DFT results

1. amorphous In-Ga-Zn oxide (In:Ga:Zn = 3:2:1), O atom (bonded to 2 In, 1 Ga and 1 Zn; 2.48 Å from the defect) at an O vacancy with one H 2.3 Å away (charge -1; as H on metal; the missing O was bonded to 2 In and 2 Ga; the metals nearest to the vacant site are In at 1.8 Å, Ga at 2.2 Å, In at 2.4 Å, Ga at 2.4 Å and In at 2.8 Å): LAK on r²SCAN geometries (remark: such values missed their lab check; a learned potential made the glass; metals trap two of the electrons, and in HSE06 such forms are almost never as stable as charge +1) quadrupole coupling C_Q of ¹⁷O -3.11 MHz
2. amorphous mixed oxide of indium, gallium and zinc in the atomic proportions 1:3:6, O atom (bonded to 1 In, 2 Ga and 1 Zn; 3.18 Å from the defect) at two interstitial H from a split H2 (charge 0; as one H on metal and a hydroxyl; the metals nearest to either H are Zn at 1.7 Å, Zn at 1.8 Å, Ga at 2.3 Å, Zn at 2.5 Å and In at 2.7 Å): HSE06 on r²SCAN geometries (remark: such values missed their lab check; a learned potential made the glass) quadrupole coupling C_Q of ¹⁷O -2.24 MHz
3. gallium zinc oxide (amorphous, 1 Ga per 2 Zn), O atom (bonded to 1 Ga and 3 Zn; 4.00 Å from the defect) at interstitial H (charge +1; as a hydroxyl; nearest metals Zn at 2.3 Å, Zn at 2.4 Å, Ga at 2.5 Å, Zn at 2.5 Å and Zn at 2.5 Å): HSE06 on r²SCAN geometries (remark: such values missed their lab check; a learned potential made the glass) quadrupole coupling C_Q of ¹⁷O -3.59 MHz
4. amorphous In-Ga-Zn oxide (In:Ga:Zn = 1:2:1), O atom (bonded to 1 In, 1 Ga and 1 Zn at 1.79 to 2.14 Å), defect-free, quenched sample 6: r²SCAN (remark: such values missed their lab check; a learned potential made the glass) quadrupole coupling C_Q of ¹⁷O 5.85 MHz, field-gradient asymmetry η 0.52
5. amorphous mixed oxide of indium, gallium and zinc in the atomic proportions 1:4:1, O atom (bonded to 1 In, 1 Ga and 1 Zn; 2.90 Å from the defect) at interstitial H (charge -1; as H on metal; nearest metals Ga at 1.7 Å, Zn at 1.9 Å, Ga at 2.5 Å, Ga at 2.6 Å and Ga at 3.2 Å): HSE06 on r²SCAN geometries (remark: such values missed their lab check; a learned potential made the glass; usually not the lowest form at this charge) quadrupole coupling C_Q of ¹⁷O 4.44 MHz
6. amorphous mixed oxide of indium, gallium and zinc in the atomic proportions 1:1:2, O atom (neighbours Ga at 1.86 Å (which has 4 O), Zn at 1.91 Å (4 O), In at 2.03 Å (5 O); 2.88 Å from the defect) at an O vacancy holding one H (charge -1; as H on metal; the missing O was bonded to 1 In, 1 Ga and 2 Zn; nearest metals In at 1.6 Å, Ga at 1.6 Å, Zn at 2.5 Å, Ga at 2.9 Å and Zn at 2.9 Å): LAK on r²SCAN geometries (remark: such values missed their lab check; a learned potential made the glass; metals trap two of the electrons, and in HSE06 such forms are almost never as stable as charge +1) quadrupole coupling C_Q of ¹⁷O 4.92 MHz, field-gradient asymmetry η 0.15
7. gallium zinc oxide (amorphous, 5 Ga per 1 Zn), O atom (bonded to 3 Ga at 1.84 to 1.89 Å), pristine structure from quench run 4: HSE06 on r²SCAN geometries (remark: such values missed their lab check; a learned potential made the glass) quadrupole coupling C_Q of ¹⁷O 5.68 MHz
8. indium zinc oxide (amorphous, 2 In per 1 Zn), O atom (bonded to 3 In and 1 Zn; 2.85 Å from the defect) at an O vacancy holding two H (charge +2; as one H on metal and a hydroxyl; the missing O was bonded to 2 In and 2 Zn; nearest metals Zn at 2.2 Å, In at 2.2 Å, Zn at 2.3 Å, In at 2.6 Å and In at 2.9 Å): LAK on r²SCAN geometries (remark: such values missed their lab check; a learned potential made the glass; includes a lasting rearrangement of the glass) quadrupole coupling C_Q of ¹⁷O -3.61 MHz
9. gallium zinc oxide (amorphous, 1 Ga per 5 Zn), O atom (bonded to 1 Ga and 2 Zn; 2.87 Å from the defect) at an O vacancy (charge +2; the missing O was bonded to 2 Ga and 1 Zn; nearest metals Ga at 2.1 Å, Zn at 2.6 Å, Zn at 3.0 Å, Ga at 3.3 Å and Zn at 3.4 Å): LAK on r²SCAN geometries (remark: such values missed their lab check; a learned potential made the glass) quadrupole coupling C_Q of ¹⁷O 5.38 MHz
10. amorphous-phase In₂O₃, O atom (bonded to 4 In; 3.54 Å from the defect) at an O vacancy (charge 0; the missing O was bonded to 3 In; nearest metals In at 1.9 Å, In at 2.0 Å, In at 2.3 Å, In at 2.5 Å and In at 3.4 Å): HSE06 on r²SCAN geometries (remark: such values missed their lab check; a learned potential made the glass; it may ionize in a larger cell; includes a lasting rearrangement of the glass) quadrupole coupling C_Q of ¹⁷O 2.64 MHz
11. indium gallium oxide (amorphous, 1 In per 2 Ga), O atom (bonded to 2 In and 2 Ga; 3.27 Å from the defect) at an O vacancy (charge +2; the missing O was bonded to 3 Ga; nearest metals Ga at 2.0 Å, Ga at 2.1 Å, Ga at 2.2 Å, In at 3.2 Å and Ga at 3.7 Å): r²SCAN (remark: such values missed their lab check; a learned potential made the glass; includes a lasting rearrangement of the glass) quadrupole coupling C_Q of ¹⁷O -3.35 MHz, field-gradient asymmetry η 0.61
12. indium zinc oxide (amorphous, 1 In per 2 Zn), O atom (bonded to 2 In and 2 Zn; 3.46 Å from the defect) at interstitial H (charge -1; as a hydroxyl; nearest metals In at 2.4 Å, Zn at 2.5 Å, Zn at 2.5 Å, In at 2.6 Å and Zn at 3.4 Å): r²SCAN (remark: such values missed their lab check; a learned potential made the glass; it may ionize in a larger cell; metals trap two of the electrons, and in HSE06 such forms are almost never as stable as charge +1) quadrupole coupling C_Q of ¹⁷O 1.27 MHz, field-gradient asymmetry η 0.74